Computed values

PET-MAD-S 1.6 (machine-learned potential) gives the potassium tantalum bromide K<sub>2</sub>TaBr<sub>6</sub> (Fm-3m, #225) (-1.5% isotropic strain within the (001) plane) a volume of 31.3 Å³ per atom.

BEEF-vdW predicts that SrB<sub>2</sub>PtO<sub>6</sub> (R-3, #148) has a strong-absorption edge at α = 10 × 10⁴ cm⁻¹ of 2.470 eV, a 589 nm reflectivity of 20.17 %, a real refractive index (589 nm) of 2.630, an extinction coefficient k at 589 nm of 0.002, a real refractive index (193 nm) of 1.770 and an extinction coefficient k at 193 nm of 0.318.

rev-vdW-DF2 predicts that the gallium scandium nitride GaScN<sub>2</sub> (P-3m1, #164) has a volume of 12.3 Å³ per atom.

BEEF-vdW predicts that Hf<sub>3</sub>Te<sub>2</sub>Se (C2/m, #12) has a N(E) within ~0.4 eV of E<sub>F</sub> of 0.692 states/eV per atom.